Calculations on an isolated Pt adatom on H-covered Si(111) (H bound 1:1 to the top-layer Si atoms) with HSE06//r2SCAN+rVV10 (remark: the same calculation in r2SCAN+rVV10 missed its lab check on barriers; it lies within the top layers, so is no ordinary adatom; the saddle lies beneath the surface) yield an adatom migration barrier for hopping in the most favourable direction of 0.515 eV.
With LAK on r2SCAN geometries, we obtain for an O atom (bonded to 3 In and 1 Ga; 2.42 Å from the defect) at an O vacancy holding two H (charge 0; as two H on metals; the missing O was bonded to 1 In and 2 Zn; nearest metals Zn at 2.0 Å, In at 2.0 Å, Zn at 2.3 Å, In at 3.2 Å and Ga at 3.5 Å) in amorphous 3:1:2 indium-gallium-zinc oxide (remark: such values missed their lab check; a learned potential made the glass) a ¹⁷O quadrupolar coupling constant C_Q of -3.28 MHz.
Calculations on the Ge_Al–Ge_Al pair in corundum (aluminum(III) oxide) (charge +1, spin 1/2, about C3 symmetry, nucleus: O with 2 Al at 1.85 to 1.88 Å and 1 Ge at 1.93 Å, 2.25 Å from the atom with the most spin, mean of 3 alike) with DFT-HSE06 (remark: this charge is never the stable one) yield a ¹⁷O A-tensor eigenvalue of smallest magnitude of -46.6 MHz, an oxygen-17 hyperfine interaction tensor eigenvalue with the middle absolute value of -46.9 MHz, an oxygen-17 hyperfine interaction tensor eigenvalue farthest from zero of -80.1 MHz and a core spin-polarisation contribution to A_iso(¹⁷O) of 8.32 MHz.
With ωB97M-V/C-PCM//B3LYP-D4, we obtain for the aqueous cleavage of the Ge-O bond of Ge(GeH3)(OH)2-OGeH3 (a cluster model of germanium's native oxide) by F⁻ (3 added explicit waters, c(etchant) = 1 mol/L, along the associative path) (remark: this method missed its lab check) a Gibbs free energy barrier at 25 °C (largest rise from the reactants or any preceding minimum) of 59.8 kJ/mol and a per-bond log10 TST rate (rate in s⁻¹) for 1 M etchant at T = 25 °C of 2.3.
With LAK with a full core hole on r2SCAN geometries, we obtain for an O atom (neighbours Ga at 1.86 Å (which has 4 O), Ga at 1.89 Å (4 O), Ga at 1.90 Å (4 O)) in amorphous Ga-Zn mixed oxide with a molar Ga-to-Zn ratio of 2:1 (quenched, defect-free, sample ID 8, 1 eV broadening applied, energy calibrant: measured ZnO peak) (remark: such values missed their lab check; a learned potential made the glass) an O K-edge absorption onset at a cross section of 0.25 Mb of 533.09 eV, an absorption-weighted mean photon energy ⟨E⟩ at the O K edge from 528 to 548 eV of 538.99 eV, an O K-edge XAS peak position (1st of 3 peaks) of 534.7 eV, a photon energy of O K-edge absorption peak 2 of 3 of 538.1 eV and an energy of the 3rd of 3 peaks in the O K-edge XAS spectrum of 546.2 eV.
With DFT-HSE06, we obtain for the Ge_Al–Si_Al pair in wurtzite aluminium nitride (space group P6_3mc, no. 186) (charge -1, spin 1/2, about Cs symmetry, nucleus: Si with 4 N at 1.68 to 1.81 Å, part of the defect, 3.47 Å from the atom with the most spin) (remark: this charge is never the stable one) a Voronoi spin population of the atom of 0.009 electrons, a p contribution to the site's PAW-sphere spin magnetisation of 0.002 electrons and a d-orbital spin population in the atom's PAW sphere of 0.003 electrons.
With DFT-PBEsol, we obtain for the point defect Be_i in tetragonal zirconium(IV) silicate (space group I4_1/amd, no. 141) (ground-state configuration along the migration path) (remark: not checked against measurements) a relaxation volume ΔV_rel of the +2 charge state, Fermi energy at the valence band edge of 3.7 Å³ and a ΔV_rel (q = +2, E_F = E_C) of 12.0 Å³.
Calculations on the point defect Rh_Ti in rhombohedral barium metatitanate with r2SCAN with HSE06 band edges (remark: a charge may not be stable) yield a ZPL (e⁻ capture at q = 0) of 2.38 eV, a structural relaxation energy after a defect of charge 0 captures an electron of 0.74 eV, a ⟨ħω⟩ (e⁻ capture, initial q = 0) of 71 meV, a HR factor S, lower limit (e⁻ capture, charge state 0) of 10.5, a classical ΔE_b for nonradiative electron capture at charge 0 of 0.90 eV and a spectral width of the emission at T = 300 K (e⁻ capture, initial q = 0) of 0.58 eV.
Calculations on Nb–O bond cleavage in NbO(OH)2-ONbO(OH)2 (a cluster model of Nb2O5) by H2O2 in aqueous solution with the reagent's O–O bond left intact (1 M etchant, 3 more waters treated explicitly, bond from the metal to the incoming group forms first) with LC-ωPBE-D3(BJ)/SMD//B3LYP-D4 (remark: this method missed its lab check; another path, with a much lower barrier, may be taken instead; rough, as its top isn't a saddle; the metal has fewer neighbors than in many solids, so may react far more easily than its film; the metal may hold too few waters; ωB97M-V's barriers on metals are below measured ones; forms with a further bridge, which can be much lower, were left out) yield a Gibbs free energy barrier at 25 °C (largest rise from the reactants or any preceding minimum) of 37.0 kJ/mol and a per-bond log10 TST rate (rate in s⁻¹) for 1 M etchant at T = 25 °C of 6.3.
Calculations on an O atom (bonded to 3 Ga and 1 Zn; 2.41 Å from the defect) at an O vacancy holding two H (charge 0; as two H on metals; the missing O was bonded to 3 Ga; nearest metals Ga at 1.9 Å, Ga at 2.1 Å, Ga at 2.6 Å, Ga at 3.0 Å and Ga at 3.4 Å) in amorphous Ga-Zn mixed oxide with a molar Ga-to-Zn ratio of 5:1 with HSE06 on r2SCAN geometries (remark: such values missed their lab check; a learned potential made the glass) yield a ¹⁷O quadrupolar coupling constant C_Q of 4.62 MHz.
With r2SCAN+rVV10, we obtain for a 4-atom Nb cluster on bare TiC(100) (lowest form found, unreacted with the surface) (remark: this method missed its lab check; rests on an intact structure that is metastable against reacting with the surface) a ΔE for detaching one adatom to infinite separation on the surface of 1.87 eV.
Calculations on As-doped InP (F-43m, 6.25% of P sites substituted, 1.2×10²¹ cm⁻³) (neutral dopants in a periodic supercell, lattice constants fixed at the undoped r2SCAN+rVV10 values, without SOC) with LAK on r2SCAN geometries (remark: not checked against measurements) yield a valence-band shift ΔE_v relative to the undoped crystal, aligned at the host cores of 0.035 eV, a valence-band-edge spectral weight after doping of 99 %, a proportion of the VBM wavefunction residing on As of 6.0 %, a conduction-band shift ΔE_c relative to the undoped crystal, aligned at the host cores of 0.003 eV, an unfolded spectral weight of the conduction band minimum of 100 % and a percentage contribution of arsenic to the conduction band minimum (CBM) of 2.7 %.
Calculations on the aqueous cleavage of the W-O bond of WO2(OH)-OWO2OH (a cluster model of WO3) by acid hydrolysis with H3O⁺ (1 further explicit water, etchant at 1 mol/L, hydrolysis) with ωB97M-V/SMD//B3LYP-D4 (remark: this method missed its lab check; in ωB97M-V/SMD it lies below a neighboring minimum, so is no barrier from that side; includes the metal's uptake of water; the metal may hold too few waters; with so few waters the separated reactants lie too high, so the etchant seems too reactive; forms with a further bridge, which can be much lower, were left out) yield a Gibbs free energy of activation for W–O bond cleavage at 25 °C relative to the separated reactants of 42.9 kJ/mol.
Calculations on the reaction Ta(N(CH3)2)5(NH3)* → Ta(HN(CH3)2)(N(CH3)2)4(NH2)* on N-terminated ε-TaN(10-11) with RPBE//rev-vdW-DF2 (remark: further bonds break past the saddle) yield an E_a from the adsorbed reactant of 1.74 eV.
Calculations on a regular Hf atom (as a self-trapping site) near the interface of amorphous HfO2 on amorphous InGaZn4O7 (3.4 Å into the amorphous HfO2 from interface 2, at a site bonded to 6 O, Fermi level at the VBM of amorphous InGaZn4O7) with DFT-HSE06 (remark: one site in one model; not checked against measurements) yield an energy to form charge state 0 from the neutral as-built site of 0.00 eV.
With HSE06 on r2SCAN geometries, we obtain for an In atom (bonded to 5 O at 2.10 to 2.54 Å) in amorphous 2:1:3 indium-gallium-zinc oxide (non-defective cell, melt-quench realization 4) (remark: such values missed their lab check, which had only other elements; a learned potential made the glass) a ¹¹⁵In NQCC (C_Q) of -89 MHz.
Calculations on a Si dangling bond (backed by three N) with added NH2 near the interface of Si3N4 on the polar faces of GaN (5.1 Å into the amorphous Si3N4 from interface 2, the N face, (000-1), of GaN against Si3N4) with DFT-r2SCAN (remark: one site in one model; the site was built around H, so may be tight; a lower structure may be missing; not checked against measurements) yield a binding energy with respect to a gas-phase NH2 radical, positive when bound, with charge q = 0 before and after of 4.23 eV, a NH2 dissociation energy to the free NH2 radical, Fermi level at the valence-band edge of GaN of 3.26 eV, an E_bind (gas-phase NH2 radical reference, >0 = bound), E_F at midgap of GaN of 4.23 eV and a NH2 removal energy to a free NH2 radical with E_F at the GaN conduction-band minimum of 4.23 eV.
Calculations on Ge-Si bond breaking by H2O, with assistance from NH3, in the water-solvated GeH(SiH3)2-SiH3 cluster model of SiGe (3 more waters included explicitly, 1 mol dm⁻³ etchant, proceeds directly with no adduct) with PBE0-D3(BJ)/SMD//B3LYP-D4 (remark: this method missed its lab check) yield a reactant-complex free energy at 25 °C, referenced to the free reactants of 24.4 kJ/mol, a ΔG‡(TS1) from separated reactants for Ge–O formation, Ge–Si cleavage and H transfer at 25 °C of 166.0 kJ/mol, a ΔG(separated reactants → intermediate) at 25 °C, with the bond cleaved and a new substituent on the central atom of 148.5 kJ/mol, a free energy of the hydrogen-transfer transition state TS2 with respect to the isolated reactants at 25 °C of 151.5 kJ/mol and a ΔG of the product complex vs. separated reactants (25 °C) of 52.5 kJ/mol.
Calculations on the point defect Be_Ga in zincblende gallium monoarsenide (space group F-43m, no. 216) (charge -1, atom: Ga with 4 As at 2.45 to 2.47 Å, 3.9 Å from the defect) with PBEsol ΔSCF on r2SCAN geometries (remark: such values missed their lab check, which had only other elements; one k-point can split like atoms by about 0.3 eV) yield a Ga 2p core-level shift relative to the perfect crystal of -0.25 eV.
With HSE06 on r2SCAN geometries, we obtain for a Zn atom (bonded to 4 O; to 5 O without the defect; 2.55 Å from the defect) at an O vacancy holding one H (charge +1; as H on metal; the missing O was bonded to 2 In and 2 Zn; nearest metals Zn at 1.9 Å, In at 2.1 Å, Zn at 2.6 Å, In at 3.0 Å and In at 3.6 Å) in amorphous In-Zn mixed oxide with a molar In-to-Zn ratio of 1:1 (remark: such values missed their lab check; a learned potential made the glass) a ⁶⁷Zn quadrupolar coupling constant C_Q of 20.5 MHz.
Calculations on the Cu_Zn–S_O pair in wurtzite zinc monoxide (space group P6_3mc, no. 186) (charge +1, spin 1, about Cs symmetry, nucleus: O with 4 Zn at 1.95 to 1.98 Å, 5.34 Å from the atom with the most spin, mean of 2 alike) with DFT-HSE06 yield a ¹⁷O A-tensor eigenvalue of smallest magnitude of -0.94 MHz, an oxygen-17 hyperfine interaction tensor eigenvalue with the middle absolute value of -0.94 MHz, an oxygen-17 hyperfine interaction tensor eigenvalue farthest from zero of -6.81 MHz and a core spin-polarisation contribution to A_iso(¹⁷O) of 1.62 MHz.
Calculations on the etch step *TaO + *Cl → TaOCl(g) (the Ta is an adatom, and takes Cl from the terrace) on Ta(110) with 4.9×10¹⁴ cm⁻² Cl adsorbed on the terrace (cell area 1.23 nm²) with transition-state theory on RPBE//r2SCAN+rVV10 (remark: not checked against measurements; a higher saddle may lie on the way; its electronic state is in doubt; other bonds change too; the products lie above the transition state) yield a log10 of the rate constant for crossing the barrier (in s⁻¹) at 25 °C of 9.4, a log10 of the rate constant for crossing the barrier (in s⁻¹) at 250 °C of 10.7 and a log10 of the rate constant for crossing the barrier (in s⁻¹) at 600 °C of 11.4.
With RPBE//r2SCAN+rVV10, we obtain for the etch step (*O)SiCl3 + HF(g) → *OH + SiCl3F(g) (HF breaking the last Si-O back bond; once the site has reacted with 2 HCl) on α-cristobalite SiO2(101) surface with a coverage of 4.9 Cl/nm² (in-plane cell area of 1.63 nm²) (remark: r2SCAN+rVV10 missed its lab check on barriers) a reaction barrier measured from the adsorbed initial state of 0.91 eV, an energy of the transition state with respect to the infinitely separated reactants of 1.15 eV, an E_a,rev (from adsorbed products) of 1.80 eV and an overall activation barrier including desorption (largest uphill energy difference from any state to a later one) of 1.15 eV.
With rev-vdW-DF2, we obtain for Ni(CH3CH(CH3)NC(CH3)NC(CH3)CH3) adspecies on the Al-terminated (100) surface of NiAl a shortest Ni–Al bond length between adsorbate and surface of 2.34 Å, a d_min(Ni_ads-Ni_surf) of 2.65 Å, a shortest C–Al bond length between adsorbate and surface of 2.08 Å, a shortest N–Al bond length between adsorbate and surface of 1.95 Å, a maximum C-C bond length within the adsorbate of 1.54 Å and a longest C-N bond length in the adsorbate of 1.50 Å.
With transition-state theory with Eckart tunneling on PW6B95-D3(BJ)//ωB97X-D3(BJ), we obtain for the vapor-phase conversion of RhCl3 to Rh((CH3)3CNH)Cl2 by protonolysis with (CH3)3CNH2 (byproduct HCl) (remark: the same calculation in ωB97M-V missed its lab check on rates; a ground state's spin is unsure; needs a change of spin, so may be far slower; overstated, as the saddle lies below the reactants; the pair may be trapped as a complex) a common logarithm of the limiting high-pressure second-order rate constant in cm³/(molecule·s) at 100 °C via the singlet pathway of -11.8, a common logarithm of the limiting high-pressure second-order rate constant in cm³/(molecule·s) at 200 °C via the singlet pathway of -12.5, a common logarithm of the limiting high-pressure second-order rate constant in cm³/(molecule·s) at 300 °C via the singlet pathway of -13.0 and a common logarithm of the limiting high-pressure second-order rate constant in cm³/(molecule·s) at 400 °C via the singlet pathway of -13.2.
Calculations on the reaction cyclo[C(CH2CH3)(Si)CHCHCHCH]* → (EtCp)* + Si* on Co/Si-terminated CoSi2(110) with r2SCAN+rVV10//rev-vdW-DF2 (remark: not checked against measurements) yield a ΔE of reaction with adsorbates at infinite separation of -0.10 eV.
With ωB97M-V//ωB97X-D3(BJ), we obtain for the gas-phase oxidative addition NbHCp2 + CH3OH → NbH2(CH3O)Cp2 a singlet-path transmission coefficient κ (Eckart tunneling, highest TS, 100 °C) of 3.2, a singlet-path transmission coefficient κ (Eckart tunneling, highest TS, 200 °C) of 2, a singlet-path transmission coefficient κ (Eckart tunneling, highest TS, 300 °C) of 1.6 and a singlet-path transmission coefficient κ (Eckart tunneling, highest TS, 400 °C) of 1.4.
Calculations on adsorbed RhCl3 on Rh(100) with optB88-vdW//rev-vdW-DF2 (remark: the same calculation in rev-vdW-DF2 missed its lab check; a pose with a barely broken bond is lower; some starts fell apart, so it may be short-lived) yield an adsorption energy (negative values indicate binding) of -5.13 eV and a ΔE_f (vs. Rh(s), HCl(g), H2(g)) of -2.68 eV.
With optB88-vdW//rev-vdW-DF2, we obtain for N2O adsorbed on Mo(110) with an Cl precoverage of 8.9 nm⁻² (A = 1.12 nm²) (remark: a rough estimate, and no saddle) an energy barrier for the molecule to penetrate the adlayer, relative to the gas phase of 0.46 eV.
With DFT-r2SCAN, we obtain for H interstitial in 3:1:2 (In:Mg:Zn) amorphous In-Mg-Zn oxide (charge state -1, H forms a hydroxyl on an O with three In neighbours (2.21, 2.23, 2.25 Å), nearest other O 1.54 Å from H) (remark: a learned potential made the glass; this method's wavenumbers just missed their lab check) a harmonic ν(O-H) of 2450 cm-1, an O-H bond length of 1.031 Å and a QTAIM charge of H of 0.62 e.
With DFT-HSE06, we obtain for a Si vacancy near the SiO2/Si0.75Ge0.25(110) interface (Si0.75Ge0.25 strained to Si) (Si0.75Ge0.25 side of interface 1, d = 8.7 Å, NN = 3 Ge + 1 Si) (remark: one site in one model) a total spin magnetic moment (q = -1) of 1 μB, a shortest distance between Ge atoms on opposite sides of the vacancy, charge state -1 of 2.92 Å and a Hirshfeld spin population of the most spin-polarized atom, Si, charge state -1 of 0.27 μB.
With DFT-HSE06, we obtain for the Ge_Ga–Mn_Ga pair in wurtzite gallium mononitride (space group P6_3mc, no. 186) (charge +1, spin 2, about C1 symmetry, nucleus: Mn with 4 N at 1.92 to 2.08 Å, part of the defect and with the most spin) (remark: not checked against measurements) an e²Qq/h (⁵⁵Mn) of 94.2 MHz and a η_Q of 0.18.